DFT results

Within HSE06, the complex formed by a B atom occupying a Ga lattice site and a vacant Ga site in wurtzite gallium nitride (charge -1, spin 1, about C1 symmetry, nucleus: Ga with 4 N at 1.93 to 2.00 Å, 2.0 Å from the atom with the most spin) is found to have a quadrupole coupling eQVzz/h of ⁶⁹Ga of 16.2 MHz, a field-gradient asymmetry η of 0.72, a net spin on the atom (in its Voronoi cell) of -0.005 electrons, a net s spin on the atom (in its PAW sphere) of -0.005 electrons, a net p spin on the atom (in its PAW sphere) of -0.011 electrons and a net d spin on the atom (in its PAW sphere) of 0.008 electrons.

Within HSE06, the complex formed by a C atom occupying an O lattice site and a N atom occupying an O lattice site in monoclinic gallium oxide (charge 0, spin 1/2, on the O site with 3 Ga at a mean 1.87 Å and the O site with 3 Ga at a mean 1.87 Å, about Cs symmetry, nucleus: Ga with 5 O at 1.94 to 2.10 Å and 1 N at 2.06 Å, 2.94 Å from the atom with the most spin) (remark: this charge is never the stable one) is found to have a quadrupole coupling eQVzz/h of ⁶⁹Ga of 14.0 MHz, a field-gradient asymmetry η of 0.50, a net spin on the atom (in its Voronoi cell) of 0.000 electrons, a net s spin on the atom (in its PAW sphere) of -0.001 electrons, a net p spin on the atom (in its PAW sphere) of -0.001 electrons and a net d spin on the atom (in its PAW sphere) of 0.001 electrons.